DFT results

formula, symmetry, case, theory, remark, result
bare RuAl (110) substrate, -, "surface Al atom (bonded to 6 Ru and 3 Al, and to 2 C of the adsorbate; 0.3 Å below the adsorbate-free surface's top heavy atom) beside intact adsorbed NiCp2, coverage 1.00 per nm²", r2SCAN ΔSCF on r2SCAN+rVV10 geometries, "its lab check passed, but had no case like this; partly dissociated, with a bond stretched by over 18%; its calibration, in a metal, may not carry over", Al 2p3/2 core-electron binding energy (CEBE) from EF on a scale anchored to one measured line 71.92 eV
the reaction SiCl* → Cl* + Si* on Si-terminated Mo5Si3(110), -, -, optB88-vdW//rev-vdW-DF2, the same calculation in rev-vdW-DF2 missed its lab check; the saddle is mainly another motion than the bond's breaking, activation energy (Ea) relative to the adsorbed reactant state 0.94 eV
MoSi2 (C11b) (211) twin boundary with Cu on Si sites, -, "substituting for Si 2.5 Å from the boundary plane, one solute atom per 0.85 nm²", DFT (r2SCAN), not checked against measurements, "bulk-to-segregation-site energy difference for the solute, substitutional in bulk MoSi2 as reference (negative = exothermic segregation) -0.42 eV"
H adatom on Ru(0001) precovered with 6.9 CH3 per nm², -, 1.02 nm² cell, rev-vdW-DF2, -, net QTAIM charge on the adsorbate -0.25 e; adsorption-induced work function shift Δφ -0.02 eV; highest-frequency harmonic mode of the adsorbate 1107 cm^-1
CCl⁺ + I + 2e⁻ channel in electron ionization of gaseous CClI, -, -, PBE0-D3(BJ)//ωB97X-D3(BJ), -, thermochemical onset at 0 K 11.08 eV
gas-phase reaction ZrCl4(CO) → ZrCl4 + CO, -, -, ωB97M(2)//PBE0-D3(BJ), not checked against measurements, bond dissociation enthalpy at 298 K 23.4 kJ/mol
AlN, -, "N(i)-N(i) pair, charge 0, atom: N with 2 N at 1.26 to 1.39 Å and 2 Al at 1.81 to 2.28 Å, part of the defect", r2SCAN ΔSCF, such values missed their lab check, "EB(N 1s) − EB(N 1s, perfect crystal) 3.71 eV; initial-state N 1s binding-energy shift with respect to the pristine crystal 3.77 eV; screening contribution to the N 1s binding-energy shift with respect to the pristine crystal -0.06 eV"
surface reaction MoO2I2_ads → MoO2I_ads + I_ads on Mo(110) with 8.9 × 10¹⁴ cm⁻² of preadsorbed C, -, 1.12 nm² cell, harmonic transition-state theory on optB88-vdW//rev-vdW-DF2, "the same calculation in rev-vdW-DF2 missed its lab check on clean surfaces' barriers; the surface itself rearranges; the layer rearranges into a higher form than its reference, and a lower one may exist; the layer has a lower arrangement that the search missed; may include a further rebuilding of the surface; the products may have a lower form, or attract", "common logarithm of the rate constant of the back reaction in s⁻¹ per site, at 300 °C and unit coverages 12.7"
O at an interstitial site in a-Ga2O3, -, "at a site where it rests at charge 0 as a peroxide ion, with O bonded to Ga at 1.86 Å, Ga at 2.16 Å, and O bonded to Ga at 1.90 Å, Ga at 2.16 Å", HSE06 (relaxed in HSE06), "a learned potential made the glass; not checked against measurements, and a related check on crystals missed; the RPA puts such levels lower in energy; one site in one model", (0/2−) level's depth below the conduction band minimum 1.28 eV
TaSi2(10-12) slab with one Sn atom substituted at the Ta site 4.2 Å below its Si-terminated surface, -, -, RPBE on rescaled rev-vdW-DF2 geometries, "the same calculation in rev-vdW-DF2 missed its lab check on pure metals; metastable, as a structure with a displaced host atom lies lower", "substitution energy E_sub (Sn from solid α-Sn, Ta to solid Ta) 4.85 eV"
Heusler ScCu2In, Fm-3m, -, PBEsol + Boltzmann transport, the same calculation in r2SCAN missed its lab check, "electron mean free path λ at 295 K, from the ρλ product and the phonon-limited resistivity 9.38 nm; current-weighted electron mean free path at 295 K 10.1 nm"
Σ37 (610)[001] symmetric tilt grain boundary in fcc Rh, -, -, DFT (r2SCAN), this method missed its lab check, grain-boundary energy γGB 1.553 J/m2; excess volume per unit area 0.30 angstrom